We ran PBEsol on CsGeO6Cl [P312] (+1.6% uniaxial strain along [11-20]) (remark: doubtful) and found that its harmonic average of the effective mass of holes over crystal directions is 5.372 m₀.

When Ag1 Cu1 Se6 [C2/m] is calculated with r2SCAN+rVV10, the D_calc is 5.478 g/cm³, the mean nearest-neighbour distance is 2.381 Å, the cell parameter along the b axis is 3.758 Å, the lattice parameter c is 7.222 Å, the angle between the a and c axes of the conventional cell is 98.82 deg and the average first-shell bond length around the Se site is 2.365 Å.